BaMnPBi (I4/mmm) by SevenNet-0 (machine-learned potential) -> cell volume per atom 28 Å³ per atom